Calculated properties

La2Cu2AlInGa4 (Pmm2), +0.75% biaxial strain in the (100) plane / MACE-MPA-0 (machine-learned potential) / volume per atom: 20.5 Å^3/atom
AuAgNa2Te2 (P-6m2, hexagonal) / MS0 / volume per atom: 26.4 Å^3/atom
CrV2Si6 (C222, orthorhombic) / PBEsol / volume per atom: 12.2 Å^3/atom
SnAl2SrO6 (P4/mmm, tetragonal) / PBEsol / volume per atom: 10.3 Å^3/atom
AuNaSe (P63/mmc, hexagonal) / PBEsol / volume per atom: 22.6 Å^3/atom
SnHf2S4Se2 (P3m1, trigonal), -0.75% biaxial strain in the (0001) plane / LDA / volume per atom: 21.8 Å^3/atom
In3Os (P42/mnm, tetragonal) / r2SCAN / volume per atom: 22.7 Å^3/atom
tin ditelluride (R-3m, rhombohedral), at 2 GPa / rev-vdW-DF2 / volume per atom: 30.2 Å^3/atom